Calculated properties

InAlP2 (P-4m2), interstitial Ar | r2SCAN | distance from the Ar atom to its nearest neighbour, Al (charge +2): 2.53 Å | distance from the Ar atom to its nearest neighbour, Al (charge 0): 2.57 Å